First-principles data

Calculations on LiMg2GaS4 in I-42m with PBEsol yield an electron effective mass m* of 0.29 m_0.

Calculations on monoclinic Sn2HgPb3S6 in C2/m with r²SCAN (remark: doubtful) yield an electron effective mass m* of 0.19 m_0.

With PBEsol, we obtain for rhombohedral Cd2YPO6 in R-3 an electron effective mass m* of 0.33 m_0.

With MVS, we obtain for rhombohedral Al4CdAs4S in R3m an electron effective mass m* of 0.35 m_0.

With vdW-DF-C09, we obtain for orthorhombic Ga2ScN3 in Imm2 an electron effective mass m* of 0.30 m_0.

Calculations on tetragonal ZnMg2Se2Te in I-4m2 with PBEsol yield an electron effective mass m* of 0.15 m_0.

Calculations on orthorhombic ordered Cs2AuP0.5As0.5 in Amm2 with r²SCAN yield an electron effective mass m* of 0.42 m_0.

Calculations on trigonal IrPbCsH6 in P3m1 with r²SCAN yield an electron effective mass m* of 0.96 m_0.

Calculations on LiVO3 in Cm with PBEsol (remark: doubtful) yield an electron effective mass m* of 1.95 m_0.

With vdW-DF3-opt1, we obtain for monoclinic Ga2Ag2GeO6 in C2/m an electron effective mass m* of 0.39 m_0.

Calculations on SnPbAuI7 in P1 with SG4 (remark: doubtful) yield an electron effective mass m* of 0.45 m_0.

With LDA, we obtain for InGaS2 in P3m1 an electron effective mass m* of 0.15 m_0.